Task: estimate the DFT-r2SCAN result for orthorhombic K₂NaH₂F in Cmcm, No. 63.
Answer: static dielectric constant 34

Q: What does PET-OMAD-S (machine-learned potential) give for Li2InO2F in P-3m1?
A: The lowest optical phonon frequency at Γ (imaginary shown as negative) is 105.5 1/cm.

Q: What does DFT (LDA) give for Fe2Pt2Al in C2/m?
A: The DOS within ~0.4 eV of E_F is 0.882 states/eV per atom, the DOS spin polarization near E_F is -37.36 % and the maximum atom-resolved spin moment is 2.455 Bohr magnetons.

Q: What does DFT-r2SCAN give for monoclinic CaTiF₅ in C2/c, No. 15?
A: The maximum atom-resolved spin moment is 0.756 Bohr magnetons.

Q: What does DFT-HSE06 give for trigonal tellurium in P3₁21, No. 152 (+1% uniaxial strain along [0001], other dimensions held)?
A: The mean distance to the closest neighbouring atom is 2.797 Å, the smallest first-neighbour distance of tellurium is 2.797 Å and the longest center-to-vertex distance in the Te coordination polyhedron is 2.797 Å.

Measurements on BeO (P63mc) find a highest zone-centre phonon of 1097 cm⁻¹ (bromellite, Raman).
Q: What does DFT-r2SCAN give for bromellite (beryllium oxide) (remark: without LO-TO splitting)?
A: The highest optical phonon frequency at Γ is 897 1/cm.

Q: What does r²SCAN+rVV10 give for rhombohedral SrNi₂Al in R-3m, No. 166?
A: The mean atomic volume is 19 Å^3/atom.

Task: estimate the DFT-PBEsol result for hexagonal MgV₄InN₂ in P-6m2, No. 187.
Answer: mean atomic volume 13 Å^3/atom

Task: estimate the DFT-HSE06 result for orthorhombic Ti₃Al₅ in Pmmm, No. 47.
Answer: computed band-gap energy 0.0 eV

Q: What does DFT-HSE06 give for hexagonal Ti₂RhPtIn₂ in P-6m2, No. 187?
A: The C33 is 300.7 GPa, the C44 is 17.31 GPa, the Poisson's ratio (Hill) is 0.389, the isotropic aggregate V_P is 4.505 km s⁻¹, the transverse elastic wave velocity in the polycrystal is 1.917 km s⁻¹ and the Θ_D (elastic) is 251.8 K.

Task: estimate the DFT-r2SCAN result for trigonal CsKZrF₆ in P312, No. 149 (-4.5% biaxial strain in the (10-10) plane, other dimensions held).
Answer: ΔE vs. the undeformed cell 11.44 meV/atom and avg. in-plane stress (+ = tension) -1.914 GPa

Q: What does BLYP give for tetragonal silver(II) oxide in P4₂/mmc, No. 131?
A: The ρλ figure of merit for basal-plane transport is 23.03 10⁻¹⁶ Ω m² and the ρ × λ parallel to the c axis is 13.50 10⁻¹⁶ Ω m².